Computed values

MS0 gives Nb₄B₂SnGe (P-6m2) a density of states N(E) averaged over approximately EF ± 0.4 eV of 0.448 states/eV per atom.

r²SCAN+SOC gives Ba₃SrBi₂S (Immm) a calculated VBM–CBM gap of 0.45 eV.

DFT (LDA) gives ZrSnO₄ (I4₁/a) (remark: doubtful: it includes the strain energy of another functional's geometry) an energy relative to the composition-weighted average of ZrO₂ and SnO₂ in their P42/nmc forms of -17.34 meV atom⁻¹.

hybrid DFT (HSE06) gives the (010) surface of CaSn2S5 (P-1) (12.8 Å film) a mean nearest-neighbor separation of 2.437 Å, a z_max − z_min of the slab's atomic positions of 12.72 Å and a shortest interatomic distance d_min of 2.308 Å.

hybrid DFT (HSE06) predicts that HfZr₂Cr₂N₅(1 0 0) surface (C2/m) (10.4 Å film) (remark: doubtful: it includes the strain energy of another functional's geometry) has a γ_surf of 1.69 J/m^2.

DFT (LDA) gives a 2D sheet of MnTa₂S₆ (C2/m) (2 layers) a total magnetic moment per atom of 0.13 μB/atom.

DFT (LDA) predicts that Mg₄Ag₃Ge(11-20) surface (R-3m) (11.6 Å film) has a vacuum work function of 3.92 eV.

DFT (r2SCAN) gives PdNi₃(0 1 0) surface (C2/m) (6.4 Å film) a total magnetic moment per atom of 0.74 μB/atom.

DFT (r2SCAN) gives CdHgZn₂Te₄(0 1 0) surface (Cm) (8.8 Å film) an ionization energy of 5.47 eV.

TM gives NbMoN (P4/nmm) a density of states N(E) averaged over approximately EF ± 0.2 eV of 0.301 states/eV per atom.

HSE12s predicts that the neutral Ti vacancy in TiCoAl (Cmcm) (36-atom cell) has a density of states N(E) averaged over approximately EF ± 0.4 eV of 0.384 states/eV per atom.

SevenNet-0 (machine-learned potential) gives Fe₇PdB₄ (Imma) (middle pair) a defect–defect interaction energy (negative if attractive) of -0.161 eV.

r²SCAN+rVV10 gives phi-Mn₃Al₁₀ a net magnetic moment of the simulation cell (spin only) of 10.65 μ_B and a largest atomic spin magnetic moment of 2.090 μ_B.

DFT (r2SCAN) predicts that the (11-20) surface of Y2BiTe (R-3m) (10.9 Å film) has a vacuum work function of 3.17 eV.

hybrid DFT (HSE06) predicts that Co substituting for Si (site 3 of 3) in Si4GeSn3 (Pmm2) (1 in 16) (remark: doubtful: it includes the strain energy of another functional's geometry) has a substitutional energy of 1.36 eV.

DFT (r2SCAN) predicts that Rh₄CoNi₅ (C2/m) has an a-axis lattice constant of 13.20 Å, a b-axis lattice constant of 3.665 Å, a cell length c of 5.137 Å, a ρ of 10.46 g/cm3, a mean nearest-neighbor separation of 2.539 Å and a cell angle beta (conventional cell) of 102.7 deg.

SevenNet-l3i5 (machine-learned potential) predicts that the neutral O vacancy in Ba₂ZrRuO₆ (Fm-3m) (30-atom cell, from the pure elements) has an E_form of 4.13 eV.

rev-vdW-DF2 gives the neutral Hg vacancy (site 3 of 3) in Cd₂Hg₃S₃Se₂ (Imm2) (30-atom cell, from the pure elements) (remark: doubtful: it includes the strain energy of another functional's geometry) an E_form of 2.09 eV.

DFT (r2SCAN) gives a neutral In-on-Rh antisite defect (site 1 of 3) in Ca₂Rh₄InGa₃ (P-4m2) (30-atom cell) a density of states N(E) averaged over approximately EF ± 0.4 eV of 0.427 states/eV per atom.

PET-OMAD-S (machine-learned potential) gives InGaNAs(0 1 0) surface (Cm) (7.4 Å film) a γ_surf of 0.33 J/m^2.

DFT-PBEsol predicts that Cu₂SiSe₃(0 1 0) surface (Cc) (11.6 Å film) has a γ_surf of 0.38 J/m^2.

r²SCAN+rVV10 predicts that neutral interstitial H in V₂ReMoS₈ (Pmm2) (24-atom cell, from the pure elements) has an E_form of 0.04 eV.

v2-sregTM gives ZrPtGe(0 1 0) surface (Pnma) (7.9 Å film) a density of states N(E) averaged over approximately EF ± 0.2 eV of 0.670 states/eV per atom.

r²SCAN+D3(BJ) predicts that Zr₅In (Cmmm) has a density of states N(E) averaged over approximately EF ± 0.2 eV of 1.084 states/eV per atom.